Calculated properties

* gas-phase dissociative ionization e⁻ + RhCp(OH2) → Rh(OH2) + Cp⁺ + 2 e⁻: CCSD(T)//ωB97X-D3(BJ) (remark: not checked against measurements; a ground state's spin is unsure) 0 K thermochemical limit for the reaction 12.07 eV
* P in a subsurface interstitial site below the mixed Si–Ti terminated (131) face of C54-phase TiSi₂, axes a < b < c, 1.4 P atoms/nm², most stable site at most 2.15 Å below the surface: rev-vdW-DF2 (remark: a host atom moved far off its site; metastable, as a structure with a displaced host atom lies over 1 eV lower) frozen-host frequency of the lowest-lying of the three vibrational modes of the phosphorus atom 171 cm-1, middle of three vibrational eigenfrequencies with only the P atom free to move 205 cm-1, P vib. freq. (fixed host, max. of 3 modes) 421 cm-1
* ordered Hf₀.₅Zr₀.₅O₂ in Pc, #7, Si–vacancy defect pair (SiHf–VO), O position, neighbour shell 2 Hf + 1 Zr averaging 2.11 Å, spin moment 1 μB at q = -1, 0 μB at q = -2: HISS (remark: it has rearranged away from the named sites; such values missed their lab check) vertical photoionization energy for electron emission from charge state -2 2.02 eV
* bilayer of GaSe-type GaInS2 (S-In-Ga-S from the bottom) on GaSe in AbbA CbbC stacking, stacking listed bottom to top, anions in uppercase, layers strained to a common in-plane lattice constant: optB86b-vdW (remark: not checked against measurements; sensitive to the choice of valence shells) energy relative to AbbA BaaB stacking -0.56 meV per unit cell, vertical distance between the nearest atomic planes of adjacent layers 3.078 Å
* a free-standing (10-10) film of 5 cation layers cut from hexagonal (P-3m1) La2O3, indexed on a 3.9 × 3.9 × 6.1 Å cell, bare: r²SCAN+rVV10 (remark: not checked against measurements) CN_eff (cation layer 1 from the higher-E_vac side) 4.6, CN_eff (cation layer 2 from the higher-E_vac side) 6.0, CN_eff (cation layer 3 from the higher-E_vac side) 5.7, CN_eff (cation layer 4 from the higher-E_vac side) 6.0, CN_eff (cation layer 5 from the higher-E_vac side) 4.6
* Ta(NMe2)5 adsorbed on bare TiN(111), ending in Ti, associative (non-dissociative) adsorption at 0.68 nm⁻²: vdW-DF2 (remark: the same calculation in r2SCAN+rVV10 missed its lab check; at best metastable, as a reacted form is lower in r2SCAN+rVV10) adsorption energy, defined as E(adsorbate/surface) − E(surface) − E(free adsorbate) -0.71 eV
* clean Ru(0001) surface, C atom (bonded to H, 2 C and Ni; one of 4 alike) of intact adsorbed NiCp2, coverage = 0.99/nm2: r²SCAN+rVV10 (remark: partly dissociated, with a bond stretched by over 18%) C–H bond length 1.09 Å, minimum bond distance r_min(C–C) 1.42 Å, maximum bond distance r_max(C–C) 1.45 Å, C–Ni bond length 1.96 Å, z coordinate relative to the highest non-hydrogen atom of the slab without adsorbate 3.2 Å
* reaction of Si(OH)₃-OH with water, assisted by H₂SO₄, that cleaves its Si-O bond in aqueous solution, reactants plus 3 explicit H2O, preformed etchant complex conc. 1 M, associative mechanism: B3LYP-D4/C-PCM (remark: this method missed its lab check) Gibbs free energy at 25 °C of the upper point relative to the lower point (points taken from the ωB97M-V barrier) 60.9 kJ mol⁻¹
* CoCp2 adsorbed on GaN(0001), with OH on three in four of the top Ga atoms and H2O on the rest, associative (non-dissociative) adsorption at 0.95 nm⁻²: rev-vdW-DF2//r²SCAN+rVV10 (remark: not checked against measurements; the gap nearly closes, so it's sensitive to the cell and method; the slab has an unscreened polarization field; the surface is metastable, as it has a lower form) adsorption energy, defined as E(adsorbate/surface) − E(surface) − E(free adsorbate) -0.63 eV
* single Zr adatom on free-standing graphene with a divacancy whose reconstruction gives three five-membered and three seven-membered rings: RPBE on r²SCAN+rVV10 geometries (remark: the same calculation in r2SCAN+rVV10 missed its lab check; a lower state that displaces an atom of the sheet isn't counted) −ΔE_ads at the most stable site, relative to the free atom 3.59 eV, ΔE at the most stable site, relative to an adatom on the defect-free sheet -2.20 eV
* one V atom on free-standing monolayer 1H-MoTe2 with two Te vacancies, one in each face and as close as they can be, where it lands: r²SCAN+rVV10 net Bader charge of V 0.64 e, Hirshfeld moment on V 0.07 μB, total magnetic moment 1 μB, shortest V–Mo distance d_min 2.38 Å
* H₃O⁺-promoted acid hydrolysis of the Si-F bond of the halogen-etched Si model cluster Si(SiH₃)₃-F in water, associative pathway, 4 additional explicit waters, etchant concentration 1 mol/L: PBE0-D3(BJ)/SMD//B3LYP-D4 (remark: this method missed its lab check; in ωB97M-V/SMD it lies below a neighboring minimum, so is no barrier from that side; probably too high, as the hydronium must stay beside the bond) ΔG_TS2 (Si-F breaking + H transfer, T = 25 °C, relative to the free reactants) 65.5 kJ mol⁻¹
* ordered Mg₀.₅Zn₀.₅Se in P4̄m2, #115, Mg-site Ca (CaMg), ordered alloy, under the most favorable growth conditions for the defect, Δμ_Ca = -4.58 eV and Δμ_Mg = -2.88 eV relative to the elemental phases: r²SCAN+rVV10 with HSE06 band edges (remark: not checked against measurements) formation energy at the VBM for charge state +2 1.41 eV, formation energy at the VBM for charge state +1 1.97 eV, formation energy at the VBM for charge state 0 1.08 eV, energy of defect formation with the Fermi level at the gap centre 1.08 eV
* an O vacancy near the interface of Al2O3 on Al0.25Ga0.75N(0001), 4.8 Å into the amorphous Al2O3 from interface 1, the Ga face, (0001), of Al0.25Ga0.75N against Al2O3, total charge +2, reaction: H in the O vacancy + H on a nearby anion → the vacancy + H2: hybrid DFT (HSE06) (remark: one path at one site in one model; not checked against measurements) E_TS − E_IS 1.22 eV, reverse reaction barrier 0.32 eV, reaction energy, ΔE 0.90 eV
* wurtzite-phase ZnO (101̄0) surface without adsorbates, etch step CF3I(g) → CF3 (on 1 O) + I (on 2 Zn) (CF3I breaking its C-I bond), supercell cross-section 1.34 nm²: rev-vdW-DF2//r²SCAN+rVV10 (remark: not checked against measurements) reaction barrier measured from the adsorbed initial state 1.55 eV, ΔE_TS vs. isolated reactants 0.71 eV, reverse barrier height 3.39 eV
* gas-phase dissociative ionization e⁻ + Si(NMe2)(OMe)2 → Si(OMe)2 + NMe2⁺ (rearranged) + 2 e⁻: PBE0-D3(BJ)//ωB97X-D3(BJ) (remark: not checked against measurements) 0 K thermochemical limit for the reaction 7.86 eV
* zincblende GaAs, C interstitial (Cᵢ), net magnetization 1 μB (q = +1), 2 μB (q = 0), metastable geometry for q = +1: DD-r²SCAN (remark: the spin is unsure; from an extrapolated curve; such barriers missed their lab check, and real ones can be far lower) classical hole capture barrier at charge 0 from the configuration coordinate diagram 0.01 eV
* Rh(CO) on Rh(100): rev-vdW-DF2 (remark: this method missed its lab check) E_f (vs. Rh(s), CH₄(g), H₂O(g), H₂(g)) 1.58 eV
* beta-Ga₂O₃ in C2/m, #12, Ga-site vanadium, charge 0, spin 1, on the Ga site with 6 O at a mean 2.00 Å, about Cs symmetry, nucleus: O with 2 Ga at 1.84 Å and 1 V at 1.95 Å, 1.95 Å from the atom with the most spin: r²SCAN on HSE06 geometries (remark: in a test radical the isotropic part was over 25% off the all-electron value) ¹⁷O Fermi contact term 2.39 MHz, ¹⁷O anisotropic hfi parameter (A∥ − a)/2 1.74 MHz
* Ni₂Si in Pnma, #62, freestanding [010]-oriented nanowire, 1.05 nm in diameter,, Ni₂₀Si₁₀ per period, 30 atoms in total: PBEsol on rescaled r²SCAN geometries (remark: functionals differ widely on its moments; its moments gain little, and may vanish with more k-points) Fermi-level DOS per atom 0.694 states/(eV atom)
* splitting of surface-bound AlH₂(N(CH₃)₃) into surface-bound AlH₂ and N(CH₃)₃ fragments on the Al-terminated (100) face of NiAl: harmonic transition-state theory on RPBE//rev-vdW-DF2 (remark: only an estimate, as no saddle converged) lg(k_fwd/s⁻¹) at 200 °C 4.9, lg(k_fwd/s⁻¹) at 300 °C 6.4, lg(k_fwd/s⁻¹) at 400 °C 7.4, log₁₀(k_−1/s⁻¹), reverse step, per site with θ = 1 for each reacting adsorbate, T = 300 °C 7.0
* cubic BP, B-site Mo (MoB), neutral charge state, 1 unpaired electron, defect concentration 1 × 10²⁰ cm⁻³: HSE06 (partly with r²SCAN force constants) + T-matrix and Boltzmann transport (remark: the same calculation in r2SCAN missed its lab check; leaves out scattering by the defect's spin or reorientation; rough, as its electronic state depends on the k-points; the force constants are rough) mean rate of pure mass-difference scattering of phonons by defects at 1.5 THz 0.29 ns⁻¹, mean rate of pure mass-difference scattering of phonons by defects at 2 THz 1.1 ns⁻¹, mean rate of pure mass-difference scattering of phonons by defects at 3 THz 9.2 ns⁻¹, mean rate of pure mass-difference scattering of phonons by defects at 4 THz 79 ns⁻¹, mean rate of pure mass-difference scattering of phonons by defects at 6 THz 180 ns⁻¹, mean rate of pure mass-difference scattering of phonons by defects at 8 THz 80 ns⁻¹
* α-cristobalite SiO₂(101) with 4.9 single Si-OH groups per nm², reaction O-Ta(NMe2)4* + O → O-Ta(NMe2)3(NMeCH2)* + OH (hydrogen abstraction by a radical; following O-H* + Ta(NMe2)5 → O-Ta(NMe2)4* + HNMe2; the grafted Ta is bonded to one O of the surface), periodic surface cell, 1.63 nm²: HSE06-D3(BJ)//r²SCAN+rVV10 (remark: not checked against measurements) energy change from the separated reactants to the separated products, at the energetically preferred site found -0.58 eV
* IrAl3 in P63/mmc, Na3As-type structure, in shear on (11-20) along [1-100], other stresses relaxed: DFT (r2SCAN) shear-induced dilatation at 1.4% shear strain 0.0 %, shear-induced dilatation at 3.5% shear strain 0.1 %, shear-induced dilatation at 7% shear strain 0.4 %, shear-induced dilatation at 10.5% shear strain 1.0 %, shear-induced dilatation at 14% shear strain 1.6 %, shear-induced dilatation at 17.5% shear strain 2.4 %